First-principles data

compound; system; method; remark; result
(0001)-oriented β-Si3N4 with surface concentrations of 6.0 × 10¹⁴ NH2/cm² and 6.0 × 10¹⁴ NH/cm²; "N atom (in Cl4H2NSi2; bonded to 2 H and Si; donating an H bond to N) of the adsorbed product of the step N-Si(SiCl3)Cl2* + NH3 → N-Si(SiCl3)Cl(NH2)* + HCl (earlier: Si2Cl6 binds at N-H and loses Cl as HCl; SiCl3 = trichlorosilyl), coverage 0.67 per nm²"; r2SCAN ΔSCF on r2SCAN+rVV10 geometries; "its lab check passed, but had no case like this; the product may have lower forms"; "N 1s binding energy (referenced to the vacuum level of the adsorbate-free surface, calibrated to one measured line) 402.49 eV; N 1s relative binding energy (substrate line set to zero) 2.07 eV; N 1s XPS shift due to initial-state effects, measured from the substrate's own peak 1.18 eV; final-state term of ΔE_B(N 1s) relative to the substrate peak 0.89 eV"
amorphous SiO2 surface with OH at an areal density of 4.1 nm⁻²; "N atom (in H8NSi3; bonded to 3 Si) of the adsorbed product of the step O-H* + SiH3(NSi2H6) → O-SiH2(NSi2H6)* + H2, coverage 0.69 per nm²"; r2SCAN ΔSCF on r2SCAN+rVV10 geometries; "its lab check passed, but had no case like this; one small patch, and a learned potential made the glass; the surface is metastable, as it has a lower form; the product may have lower forms"; N 1s binding energy (referenced to the vacuum level of the adsorbate-free surface, calibrated to one measured line) 403.60 eV